DFT results

| formula | symmetry | system | theory | remark | result |
|---|---|---|---|---|---|
| monoclinic ZrO2 | P21/c | Si on Zr's site next to Ti on Zr's site, charge 0, C1 symmetry, local vibrational mode: the highest of 3, mainly a stretch of O-Si | PBEsol at r2SCAN's lattice | its lab check passed, but had no case like this; the structure may be metastable in r2SCAN | harmonic vibrational frequency 881 cm-1 |
| SiO2(101) surface (α-cristobalite) bearing 4.9 OH/nm² as single silanols | - | reaction O-Si(nPr)(OMe)2* + H → O-Si(OMe)2* + C3H8 (ligand's removal by a hydrogen atom; following O-H* + Si(nPr)(OMe)3 → O-Si(nPr)(OMe)2* + MeOH; the grafted Si is bonded to one O of the surface), 1.63 nm² cell | r2SCAN+rVV10 | not checked against measurements | E_ads of the unreacted molecule (negative = bound) -0.04 eV; ΔE_rxn from the separated reactants to the separated products -0.40 eV; energy change from separated reactants to products still adsorbed on the surface -0.71 eV; product desorption energy 0.32 eV |
| bare Ru(0001) surface | - | surface Ru atom (bonded to 9 Ru, and to I of the adsorbate; level with the adsorbate-free surface's top heavy atom; one of 8 alike) beside intact adsorbed HfI4, coverage 0.99 per nm² | r2SCAN+rVV10 | partly dissociated, with a bond stretched by over 18% | d_min(Ru–Ru) 2.58 angstrom; length of the longest ruthenium–ruthenium bond 2.73 angstrom; ruthenium–iodine bond distance to the adsorbate 2.74 angstrom |
| Ga dangling bond back-bonded to three N atoms near the interface of SiO2 on the polar faces of GaN | - | 0.7 Å into the GaN from interface 1, the Ga face, (0001), of GaN against SiO2, total charge 0, reaction: Ga• + H2 → Ga-H + H | r2SCAN | one path at one site in one model; the released atom ends up bonded, not free; the reactants have a lower arrangement; only H's modes are counted; not checked against measurements | change in forward barrier height due to zero-point energy, for hydrogen -0.147 eV; ΔZPE of the forward barrier for D -0.104 eV; zero-point contribution to the barrier of the back reaction with hydrogen -0.144 eV; zero-point shift of the backward barrier, ²H -0.102 eV; zero-point vibrational energy (ZPVE) correction to the energy of reaction, with H -0.004 eV; difference in zero-point energy between products and reactants, with deuterium -0.002 eV |
| Sr_Hf + V_O complex at the (010)-plane 180° domain wall in Pca2₁ orthorhombic HfO2 | - | with the tetragonal pattern kept and the polar layers in register, charge 0, defect at (0, 0, 0) and (0.25, -0.25, 0.25) of the non-polar parent's cell, 3-fold O site, one defect per 53 Å² of wall | PBEsol on r2SCAN+rVV10 geometries | not checked against measurements; the defect partly reverses its neighbours; the defect changes its form as the wall passes; a layer can be half reversed, so the wall's places are only nominal | defect binding energy at the domain wall, where positive values favour binding 0.568 eV |
| the second transition state in the aqueous cleavage of the Si-O bond of Si(OH)2-O in the ring Si(OH)2O(Si(OH)2O)2 (a cluster model of strained SiO2) by OH⁻ | - | 3 further explicit waters, etchant at 1 mol/L, associative path; at this point: Si-O breaks | B3LYP-D4/C-PCM | - | Si–O distance to the leaving group 2.183 angstrom; unsigned wavenumber of the imaginary mode 158 cm-1 |
| NbI3 | P63/mcm, no. 193 | - | RPBE//rev-vdW-DF2 | not checked against measurements; has imaginary modes; open d shells are described poorly without a U | harmonic formation enthalpy at 298 K relative to solid Nb and gaseous I2 at 1 bar -0.422 eV/atom |
| gas-phase protolysis MoH2Cp2 + N2H4 → MoH(NH2NH)Cp2 + H2 | - | - | transition-state theory with Eckart tunneling on PW6B95-D3(BJ)//ωB97X-D3(BJ) | the same calculation in ωB97M-V missed its lab check on rates; one step's saddle wasn't found in DFT | base-10 logarithm of the limiting high-pressure rate constant k∞ in cm³ molecule⁻¹ s⁻¹ at 100 °C -50.8; base-10 logarithm of the limiting high-pressure rate constant k∞ in cm³ molecule⁻¹ s⁻¹ at 200 °C -43.1; base-10 logarithm of the limiting high-pressure rate constant k∞ in cm³ molecule⁻¹ s⁻¹ at 300 °C -38.0; base-10 logarithm of the limiting high-pressure rate constant k∞ in cm³ molecule⁻¹ s⁻¹ at 400 °C -34.5 |
| surface reaction CH3NCH2_ads → CH3NCH_ads + H_ads on single-crystal Rh(111) | - | - | harmonic transition-state theory on RPBE//rev-vdW-DF2 | - | log10 of the forward rate constant in s⁻¹ at 200 °C 9.6; log10 of the forward rate constant in s⁻¹ at 300 °C 10.2; log10 of the forward rate constant in s⁻¹ at 400 °C 10.7; lg(k_rev/s⁻¹) at 300 °C, site-normalised, unit coverages 6.8; log10 of the reactive sticking coefficient at 300 °C -2.5 |
| clean NiSi(010) surface (indexed in Pnma with b as the shortest axis) | - | intact adsorbed benzene, coverage 0.89 per nm² | r2SCAN on r2SCAN+rVV10 geometries | the thin slab distorts; the surface is metastable, as it has a lower form | Φ (with adsorbate) 3.86 eV |
| pristine W(110) | - | dichlorobis(cyclopentadienyl)hafnium adsorbed on a full inhibitor layer of aniline (bound by aniline → C6H6N* + ½ H2; 2.0 per nm²), 1.48 nm² cell, gas at 10 Pa | transition-state theory on rev-vdW-DF2//r2SCAN+rVV10 | not checked against measurements; with estimated vibrations | log10 θeq of the intact molecule at 250 °C, neglecting reactions -5.8 |
| bare Ti(0001) surface | - | surface Ti atom (bonded to 9 Ti; level with the surface's top heavy atom; one of 16 alike) | RPBE ΔSCF on r2SCAN+rVV10 geometries | its lab check passed, but had no case like this | titanium 2p3/2 electron binding energy below the Fermi level after calibration against a single experimental peak 453.68 eV; binding energy offset of the titanium 2p3/2 photoemission peak from the substrate's own peak -0.05 eV |
| H atom transfer from adsorbed SiH2CH2CHCH2 to the Si-terminated CoSi2(111) surface, leaving SiHCH2CHCH2* | - | - | optB88-vdW//rev-vdW-DF2 | not checked against measurements | energy of reaction with all species adsorbed separately -0.21 eV |
| gaseous WO2I | - | name: iododioxotungsten | ωB97M-V//ωB97X-D3(BJ) | not checked against measurements; spin-contaminated; probably a little low, as the bonds to iodine come out too short | anion VDE 2.75 eV |
| S + Cs system (two neutral atoms in free space) | - | lowest electronic state found, relative to the separate atoms | scalar-relativistic CCSD(T) | not checked against measurements | interaction potential at an internuclear distance of 1.5 Å 24.26 eV; interaction potential at an internuclear distance of 1.6 Å 16.07 eV; interaction potential at an internuclear distance of 1.8 Å 6.638 eV; interaction potential at an internuclear distance of 2 Å 1.961 eV; interaction potential at an internuclear distance of 2.2 Å -0.449 eV; interaction potential at an internuclear distance of 2.4 Å -1.693 eV |
| Te-I | - | interstitial Cu atom | DD-RSH-CAM + a hydrogenic model with r2SCAN's band mass | an unsure finite-size correction; a lower state may be missing; spin-orbit coupling matters here, and is left out; less sure for a partly filled d or f shell; this method missed its lab check | donor level (+/0) above Ev 0.44 eV; donor level (+/0) below Ec 0.00 eV |
| Al(CH3)2Cl* fragmentation step giving Al(CH3)Cl* + CH3* on an Cu(111) slab | - | - | harmonic transition-state theory on optB88-vdW//rev-vdW-DF2 | the same calculation in rev-vdW-DF2 missed its lab check on barriers | log10 of the forward rate constant in s⁻¹ at 200 °C 7.1; log10 of the forward rate constant in s⁻¹ at 300 °C 8.1; log10 of the forward rate constant in s⁻¹ at 400 °C 8.8; lg(k_rev/s⁻¹) at 300 °C, site-normalised, unit coverages 11.2; log10 of the reactive sticking coefficient at 300 °C -0.2 |
| gas-phase reaction Al(CH3CH(CH3)O)(CH3)2 + cyclo[NHSiH2NHSiH2] → Al(cyclo[NSiH2NHSiH2])(CH3)2 + CH3CH(CH3)OH | - | second reactant: a molecular model of a silazane ring of two Si; surface modeled: silicon nitride | r2SCAN-D4//ωB97X-D3(BJ) | not checked against measurements; the saddle lies below the separated products; a structure keeps a stray imaginary mode | enthalpy of activation at 298 K (singlet pathway, from separated reactants) -49.0 kJ/mol |
| amorphous InGaZnO4 with a low mass density of 5.24 g cm⁻³ | - | O atom (bonded to 2 In, 1 Ga and 1 Zn; 3.83 Å from the defect) at an O vacancy holding one H (charge -1; as H on metal; the missing O was bonded to 2 In and 1 Ga; nearest metals Ga at 1.8 Å, In at 2.2 Å, In at 2.5 Å, Ga at 3.2 Å and In at 3.5 Å) | r2SCAN | such values missed their lab check; a learned potential made the glass; metals trap two of the electrons, and in HSE06 such forms are almost never as stable as charge +1; includes a lasting rearrangement of the glass | ¹⁷O quadrupole coupling C_Q (eQV_zz/h) -2.73 MHz; EFG asymmetry parameter η 0.70 |
| the aqueous equilibrium [Si(OH)4] + H4SiO4 ⇌ [Si(H3SiO4)(OH)3] + H2O | - | ligand, in any protonation state: silicate | ωB97M-V/SMD//B3LYP-D4 with 12 explicit outer waters | not checked against measurements, and ωB97M-V/SMD's mean absolute error on binding constants is 1.8 log units; a structure keeps a stray imaginary mode | log K at 25 °C 1.0; standard reaction Gibbs energy at 25 °C -6.0 kJ/mol |
| decomposition of adsorbed MoO(HCl)NCl3 to adsorbed MoONCl3 and HCl over the Mo/N-terminated (001) surface of β-Mo2N | - | - | harmonic transition-state theory on r2SCAN+rVV10//rev-vdW-DF2 | the same calculation in rev-vdW-DF2 missed its lab check on barriers; a lower minimum than the products' lies just after the saddle; only an estimate, as no saddle converged | lg(k_rev/s⁻¹) at 300 °C, site-normalised, unit coverages 9.1 |
| gas-phase dissociative electron attachment e⁻ + AlMe2(AsH3) → AlMe(AsH3) + CH3⁻ | - | - | r2SCAN-D4//ωB97X-D3(BJ) | not checked against measurements | thermodynamic threshold energy at 0 K 2.39 eV |
| wurtzite GaN co-doped with Ca (4.17% of cation sites) and Hf (4.17% of cation sites) | - | stress-free, one quasi-random Ga44Ca2Hf2N48 cell | r2SCAN+rVV10 | - | crystal density 6.192 g cm⁻³; effective polar phonon frequency perpendicular to c 543 cm-1; c-axis effective polar phonon wavenumber 509 cm-1 |
| gaseous NiOF⁻ | - | triplet, anion of: fluorooxonickel | r2SCAN-D4//ωB97X-D3(BJ) | the singlet is spin-contaminated, so the true gap is probably about twice this | triplet-to-singlet electronic energy change 0.45 eV |